DFT results

Formula & Case & Method & Density of states within about 0.2 eV of the Fermi level [states/eV per atom] \\
\hline
Rh3Ga & (111) film, about 13 Å thick, with Pt for the outermost Ga & rev-vdW-DF2 & 1.200 \\